Crystal  Space group  Case  measured  Method  Remark  Result
TiSnS3Se  Imm2  (110) surface, 5.0 Å film  -  PBEsol+DMFT  -  calculated VBM–CBM gap 0.00 eV
NiSi  P4/mmm, No. 123  -  NiSi (B31 (MnP type), Pnma): density 5.86 g/cm³  r2SCAN  -  a 2.583 angstrom; lattice constant c 3.277 angstrom; theoretical density 6.593 g/cm^3; average nearest-neighbor distance ⟨d_NN⟩ 2.453 angstrom; shortest interatomic distance d_min 2.453 angstrom
1T-NbS2  P-3m1  C substituting for S, 5.56% C  -  r²SCAN+rVV10  -  a 3.384 angstrom; lattice constant c 5.892 angstrom; ⟨d_NN⟩ (dopant site, 3-fold coordination) 2.028 angstrom; relative change in volume per atom 0.064 %
scheelite CaWO4  -  Ba_Ca, 25% Ba  -  LDA  -  calculated width of the largest electronic gap close to E_F 4.265 eV; calculated HOMO-LUMO gap 4.265 eV
MgMnHfSe4  Imma  In substituting for Mn, 1 in 4  -  PBEsol+DMFT  -  largest long-lived d-shell local moment in the paramagnetic state 4.792 μB; maximum instantaneous local moment of a d shell 4.814 μB
InGa2B2As5  R3m  -  -  HISS  -  calculated width of the largest electronic gap close to E_F 0.377 eV; calculated HOMO-LUMO gap 0.377 eV
LiMnO2  Fddd, No. 70  Li_Mn⁰, 32-atom cell  -  WC  -  total spin moment per cell 4 μB; maximum site-projected spin moment 3.524 μB
UCuBi2(1 0 0)  P4/nmm, No. 129  6.8 Å film  -  PET-OMat-S (machine-learned potential)  not the ground state  surface energy 0.68 J/m²